crystal; case; theory; remark; log10 of the equilibrium fractional coverage of the molecular (non-dissociated) precursor state at 250 °C, ignoring its reactions
non-crystalline SiO₂ with 4.1 surface OH groups per square nanometer; "methoxo(methyl)bis(methylcyclopentadienyl)hafnium adsorbed on a full inhibitor layer of acetic acid (bound by AcOH + OH* → C2H3O2* + H2O; 3.4 per nm²), less one molecule per cell,, supercell area 1.45 nm², p_gas = 10 Pa"; transition-state theory on r²SCAN+rVV10; "not checked against measurements; one patch of a glass that a learned potential made; the slab has a lower form; with estimated vibrations"; -5.4
bare Ru(0001); "H2O adsorbed on a full inhibitor layer of hexamethyldisilazane (bound by SiMe3(NHSiMe3) → Si2C6H18N* + ½ H2; 1.9 per nm²), 1.57 nm² cell, gas at 10 Pa"; transition-state theory on r²SCAN+rVV10; this method missed its lab check on layers' densities and losses; -7.6
clean W(110); "Mo(CO)6 adsorbed on a full inhibitor layer of butyltrihydroxysilane (bound by Si(nBu)(OH)3 → SiC4H11O3* + ½ H2; 5.4 per nm²), less one molecule per cell,, supercell area 1.48 nm², p_gas = 10 Pa"; transition-state theory on optB88-vdW//r²SCAN+rVV10; "not checked against measurements; the reference layer relaxed to a lower form; with estimated vibrations"; -5.9
a-Si₃N₄ surface bearing 4.3 NH₂ groups and 4.3 NH groups per nm²; "bis(cyclopentadienyl)dihydridomolybdenum adsorbed on a full inhibitor layer of acetylacetone (enol) (bound by Hacac + NH2* → C5H7O2* + NH3; 3.4 per nm²), less one molecule per cell,, supercell area 1.16 nm², p_gas = 10 Pa"; transition-state theory on rev-vdW-DF2//r²SCAN+rVV10; "not checked against measurements; one patch of a glass that a learned potential made; the slab has a lower form; with estimated vibrations"; -7.5